- Y,Sc-codoped polar orthorhombic (Pca2_1) ZrO2 with Y on 3.12% and Sc on 3.12% of the cation sites and compensating vacancies on 1.56% of the O sites, σ = 0, Zr30YScO63 SQS (one configuration), lowest path found for P reversal of 32 f.u., no constraint on the path: HSE06 on r2SCAN+rVV10 geometries computed band gap (at the transition state) 5.26 eV